Computed values

At the RPBE//r2SCAN+rVV10 level, the etch step (*O)3Si(CH3) + HF(g) → (*O)2SiF(CH3) + *OH (HF breaking the Si-O back bond) on α-cristobalite SiO₂(101) with 4.9 Si-CH₃ per nm² (1.63 nm² cell) (remark: not checked against measurements) shows an adsorption energy before reaction (negative if bound) of -0.09 eV, a reaction energy (from the separated reactants to the product) of 1.19 eV and a reaction energy (from the separated reactants to the product, at the best site found) of 0.00 eV.